With DFT-LDA, we obtain for MoAu6Zn (space group P4/mmm) (remark: doubtful: a missing or small moment may come from starting with too little spin, or none) a density of states within about 0.2 eV of the Fermi level of 0.991 states/eV per atom and a largest spin moment on one atom of 0.000 μB.
Calculations on B2PAs (space group P-4m2) (at 4 GPa) with PET-MAD-S 1.6 (machine-learned potential) yield a mean lattice thermal conductivity at 300 K of 410.5 W/(m K), a lattice thermal conductivity across the c axis at 300 K of 439.4 W/(m K), a lattice thermal conductivity along the c axis at 300 K of 352.7 W/(m K) and a mean lattice thermal conductivity at 300 K with a single isotope of each element of 437.5 W/(m K).
With GGA-PBEsol, we obtain for Ba3Ti2O7 (space group Fmm2) (-0.75% uniaxial strain along [010]) (remark: without LO-TO splitting) a highest zone-center phonon of 624 cm-1.
Calculations on hexagonal PtZn₂Al (space group P6₃/mmc) with r²SCAN yield a lattice constant a of 4.217 Å, a lattice constant c of 8.021 Å, a density of 9.484 g/cm³ and a mean distance to the nearest neighbour of 2.525 Å.